With PBEsol, we obtain for Sb replacing S (SbS) (site 1 of 3) in monoclinic digallium trisulfide (space group Cc, monoclinic) (1/24 substitution) a substitution energy of 2.30 eV.
Calculations on a neutral Se-on-Te antisite (SeTe) (site 1 of 2) in ordered GeSe0.25Te0.75 (space group Cm, monoclinic) (24-atom cell, chemical potentials of the pure elements) with AM05 (remark: doubtful: it includes the strain energy of another functional's geometry) yield a formation energy of -0.12 eV.
With OFR2, we obtain for Mo replacing Nb (MoNb) in NbMnPd2 (space group P4/mmm, tetragonal) (1/8 substitution) (remark: doubtful) a density of states within about 0.4 eV of the Fermi level of 0.534 states/eV per atom, a spin polarisation near the Fermi level of -70.88 %, a net spin moment of the cell of 13.86 μB and a largest spin moment on one atom of 3.163 μB.
Calculations on Ti3Ni4Zn (space group C2/m, monoclinic) with HSE06 yield a density of states within about 0.4 eV of the Fermi level of 0.606 states/eV per atom.
With LDA, we obtain for a neutral Zn-on-Ga antisite in ZnGaNO (space group Pmc21) (32-atom cell, from the pure elements) (remark: doubtful: it includes the strain energy of another functional's geometry) a formation energy of 2.54 eV.
With rev-vdW-DF2, we obtain for a freestanding sheet of VSnSSe3 (space group Pm, monoclinic) (layer number N = 1) a work function of 5.69 eV.
With HSE06, we obtain for ZrMoN(101) surface (space group P4/nmm, tetragonal) (11.8 Å slab) a density of states within about 0.2 eV of the Fermi level of 0.434 states/eV per atom.
With HSE06, we obtain for a neutral Hf interstitial in HfNb5C4 (space group P-1) (30-atom cell, from the pure elements) (remark: doubtful: it includes the strain energy of another functional's geometry) a formation energy of 4.88 eV.
With PBEsol, we obtain for the (11-20) surface of Co3PtNi2 (space group P3m1) (6.4 Å film) a density of states within about 0.2 eV of the Fermi level of 1.223 states/eV per atom, a spin polarisation near the Fermi level of -70.31 % and a largest spin moment on one atom of 1.976 μB.
With mBJ, we obtain for Pb replacing Ca (PbCa) in calcium difluoride (space group Pnma, orthorhombic) (1/8 substitution) a calculated widest gap near the Fermi level of 7.383 eV and a calculated gap between filled and empty levels of 7.383 eV. Measurements on undoped CaF2 (fluorite, Fm-3m) find a band gap of 12.0 eV.
Calculations on HfSnGeSiO8 (space group Imm2, orthorhombic) with WC (remark: doubtful: it includes the strain energy of another functional's geometry) yield an energy of mixing from HfSn2SiO8 and HfGe2SiO8 in the Immm structure of 6.546 meV/atom.
With PET-OMat-S (machine-learned potential), we obtain for Cr replacing Mn (CrMn) in defect chalcopyrite manganese selenogallate (1/5 substitution) a substitution energy of 0.75 eV.